Simulation summary

Within Boltzmann equation in r²SCAN, monoclinic Ba2TiO4 (barium orthotitanate) [C2/m, #12] (temperature: 300) is found to have a mean lattice thermal conductivity at 300 K by the Boltzmann equation in r2SCAN of 1.36 W/(m K), a lattice thermal conductivity in its worst direction at 300 K by the Boltzmann equation in r2SCAN of 1.22 W/(m K), a ratio of the best direction's lattice thermal conductivity to the worst's at 300 K by the Boltzmann equation in r2SCAN of 1.30, a mean width of the phonons, as a share of their frequency, at 300 K by the Boltzmann equation in r2SCAN of 5.6 % and a share of the lattice thermal conductivity that is tunnelling between modes at 300 K by the Boltzmann equation in r2SCAN of 26 %. orthorhombic NiLi2O2 (temperature: 300) was studied in Boltzmann equation in r²SCAN+rVV10, where its mean lattice thermal conductivity at 300 K by the Boltzmann equation in r2SCAN equals 35.11 W/(m K). cubic MgPo (magnesium polonide) [F-43m, #216] (temperature: 300) was studied in Boltzmann equation in r²SCAN, where its mean lattice thermal conductivity at 300 K by the Boltzmann equation in r2SCAN equals 10.44 W/(m K), its lattice thermal conductivity in its worst direction at 300 K by the Boltzmann equation in r2SCAN equals 10.44 W/(m K), its ratio of the best direction's lattice thermal conductivity to the worst's at 300 K by the Boltzmann equation in r2SCAN equals 1.00, its mean width of the phonons, as a share of their frequency, at 300 K by the Boltzmann equation in r2SCAN equals 1.7 % and its share of the lattice thermal conductivity that is tunnelling between modes at 300 K by the Boltzmann equation in r2SCAN equals 1 %. Within Boltzmann equation in r²SCAN+rVV10, rhombohedral In2TeS [R3m, #160] (temperature: 300) is found to have a mean lattice thermal conductivity at 300 K by the Boltzmann equation in r2SCAN of 6.70 W/(m K).